Q: What does B3LYP-D4/C-PCM with no outer waters give for WOF<sub>3</sub>(OH)(H<sub>2</sub>O)⁻ (aq) (spin doublet, distorted octahedral coordination)?
A: The shortest W–F bond length is 1.971 Å, the greatest distance from W to a bonded F atom is 1.988 Å, the bond length R(W–O<sub>oxo</sub>) is 1.722 Å, the W–O(hydroxide) bond distance is 1.970 Å and the length of the W–O(aqua) bond is 2.404 Å.